Calculated properties

Rh3As2 in P-3m1 / GGA-PBEsol / volume per atom 15 Å³ per atom